| crystal | space group | system | method | remark | result |
|---|---|---|---|---|---|
| tetragonal Cr-Co-Ni compound Cr2Co5Ni | I4/mmm | - | PBEsol | doubtful | Hill-averaged Poisson ratio 0.218; longitudinal sound speed in the polycrystalline material 6.953 km/s; speed of sound (shear waves, polycrystal) 4.173 km/s; Debye characteristic temperature from elastic data 630.3 K |
| orthorhombic PdRb2F3Cl | Amm2 | neutral V_Rb defect, supercell size: 28 atoms | r²SCAN | - | computed width of the largest electronic gap close to EF 2.023 eV; computed HOMO-LUMO gap 0.045 eV |
| monoclinic PtSe2Br2 | C2/m | two-dimensional (2D) nanosheet, 1 layer thick | rVV10 | - | enthalpy of formation -0.4 eV atom⁻¹ |
| orthorhombic Li3RhH4 (lithium rhodium hydride) | Cmcm | neutral Li_i defect, supercell size: 48 atoms | MS2 | - | computed width of the largest electronic gap close to EF 0.283 eV; computed HOMO-LUMO gap 0.000 eV |
| orthorhombic Ba-Mg-In compound Ba6Mg2In(110) | Fmmm | d_slab = 11.2 Å | r²SCAN | - | specific surface energy 0.4 J m⁻² |
| BaBi3 | Pm-3m | - | rev-vdW-DF2 | - | density of states within about 0.2 eV of the Fermi energy 0.599 states/eV per atom |
| Rh3Ge2 | P-3m1 | neutral H interstitial, 30-atom cell | PBEsol | - | density of states within about 0.4 eV of the Fermi energy 0.269 states/eV per atom |
| PtS | P42/mmc | Sn substituting for Pt, 1 in 16 | LDA | doubtful: it includes the strain energy of another functional's geometry | energy of substitution 0.5 eV |
| alpha-polonium(311) | - | d_slab = 6.0 Å | HSE06 | - | ionization potential 4.9 eV |
| orthorhombic Ta-Rh compound TaRh2(001) | Cmcm | d_slab = 9.7 Å | r²SCAN | - | specific surface energy 2.7 J m⁻² |
| monoclinic MgNiF5 (magnesium nickel fluoride) | C2/c | neutral O_i defect, supercell size: 28 atoms | r²SCAN | not the ground state | total magnetization of the cell 4 μ_B; max. atomic spin moment ms 0.928 μ_B |
| monoclinic ordered CdS0.75Te0.25 | Cm | - | HSE06 | - | computed width of the largest electronic gap close to EF 1.291 eV; computed HOMO-LUMO gap 1.291 eV |